compound & case & theory & remark & bond distance R(C–H) [Å] & C(adsorbate)-Si(surface) bond distance [Å] & height above the topmost non-hydrogen atom of the adsorbate-free surface [Å] \\
\hline
amorphous SiO2 with 4.1 Si-CH3 per nm² & C atom (in CH3; bonded to 3 H, and to Si of the surface) of reacted GaMe3 (split into C2H6Ga (on O) and CH3 (on Si)), coverage 0.69 per nm² & r²SCAN+rVV10 & one small patch, and a learned potential made the glass; other products may be lower & 1.09 & 1.86 & -0.5 \\